DFT results

We ran r2SCAN meta-GGA on triclinic CuIrO₂ (space group P1̄, No. 2) and found that its volume is 10.9 Å³ per atom. We ran r2SCAN+U on triclinic AgFe₄F₁₄ (space group P1̄, No. 2) and found that its largest atomic moment is 4.06 μB, its magnetisation is 0.00 T and its lead of parallel spins over the best other order is -131 meV per magnetic atom. We ran DFT (PBEsol) on cubic osmium ditelluride (space group Pa3̄, No. 205) (compare: structure) and found that its band gap in PBEsol is 0.00 eV. We ran r2SCAN+U on rhombohedral Ba₈Mn₃Os₄WO₂₄ (space group R3̄m, No. 166) (remark: the magnetic order is undecided) and found that its magnetic moment is 0.00 μB per atom.